| formula | system | method | remark | work function φ [eV] |
|---|---|---|---|---|
| CuO (copper(II) oxide) | 2D sheet | PBE | - | 4.86 |
| Ga₂Te₃ (digallium tritelluride) | 2D sheet | optB88-vdW | - | 5.38 |
| BrFeNiP | 2D sheet, uniaxially strained in-plane by +1.6%, normal to a shortest lattice vector, remaining dimensions unchanged | PBEsol | doubtful | 4.78 |
| AsClTa | 2D sheet, uniaxial Δa/a0 = +0.8%, with a the shortest lattice vector | PBE | doubtful: the cells may differ in a second way, such as a distortion that only some of them made, so their differences needn't come from the stated change | 5.05 |
| VWSe4 | sheet, on the lattice of NbWSe4 | PBEsol | - | 5.44 |
| GaSb (gallium(III) antimonide) | 2D sheet, constrained to the AlSb lattice | LDA | - | 4.47 |
| HfNbSe₃Te | 2D sheet | rSCAN | doubtful | 4.82 |
| TaSnS2Se2 | sheet | WC | - | 5.46 |
| MoS2 | sheet | PBE | - | 5.76 |
| NbTe₂ (niobium(IV) telluride) | 2D sheet | r2SCAN+rVV10 | - | 5.19 |
| HfS₂Se₂Sn | 2D sheet | RPBE | doubtful | 5.58 |
| HfSiTe (hafnium silicon telluride) | 2D sheet, in-plane strain: +2%, biaxial | BLYP | - | 4.54 |
| ReSeTe | sheet | r2SCAN | doubtful | 3.56 |
| Hf3SnSe2S6 | sheet, +1.5% biaxial strain in its plane | PBE | - | 6.39 |
| MoTe₄W | 2D sheet | MS2 | - | 4.53 |
| HfTe₄W | 2D sheet | r2SCAN | - | 5.21 |
| C (carbon) | 2D sheet, in-plane strain: +1.2%, biaxial | TPSS | - | 4.24 |
| Cl₄CuFe | 2D sheet | PBE | - | 6.33 |
| TaS2 | sheet | LDA | - | 5.30 |
| Re₂S₃Se | 2D sheet | r2SCAN | doubtful | 4.40 |
| SSeTa | 2D sheet | r2SCAN | doubtful | 5.85 |
| CoFeO₄ | 2D sheet, in-plane strain: +1%, biaxial | LDA | - | 7.61 |
| S₃Se₃SnW₂ | 2D sheet | rVV10 | doubtful | 5.66 |
| NbSnSSe3 | sheet | revPBE | - | 5.22 |